First-principles data

[HSE06 hybrid DFT] V_O+H near the SiO₂/4H-SiC polar-face interfaces, d = 3.1 Å into a-SiO₂ from interface 1, 4H-SiC(0001) Si face / a-SiO₂ (remark: one site in one model; a metastable level; the passivant doesn't stay bonded at the defect; this method missed its lab check): position of the +3/+2 charge transition level relative to the valence-band maximum of 4H-SiC = 0.65 eV